DFT results

HSE06 on r2SCAN geometries gives an O atom (of a hydroxyl; neighbours Zn at 2.17 Å (which has 5 O), In at 2.28 Å (6 O), In at 2.30 Å (6 O); H at 0.972 Å; 0.97 Å from the defect) at interstitial H (charge -1; as a hydroxyl; nearest metals In at 2.3 Å, In at 2.7 Å, Zn at 2.8 Å, In at 2.8 Å and Zn at 3.0 Å) in amorphous indium zinc oxide with an atomic In:Zn ratio of 1:1 (remark: such values missed their lab check; a learned potential made the glass; it may ionize in a larger cell; metals trap two of the electrons, and in HSE06 such forms are almost never as stable as charge +1; includes a lasting rearrangement of the glass) a NQCC C_Q for ¹⁷O of -6.52 MHz and an EFG asymmetry parameter η of 0.48.
HSE06 on r2SCAN geometries gives an O atom (bonded to 2 In and 1 Ga; 3.29 Å from the defect) at an O vacancy (charge 0; the missing O was bonded to 2 In and 1 Ga; nearest metals Ga at 1.7 Å, In at 1.9 Å, In at 2.0 Å, Ga at 3.7 Å and In at 3.7 Å) in amorphous indium gallium oxide with an atomic In:Ga ratio of 1:1 (remark: such values missed their lab check; a learned potential made the glass; the structure isn't a minimum in HSE06) a NQCC C_Q for ¹⁷O of 5.07 MHz.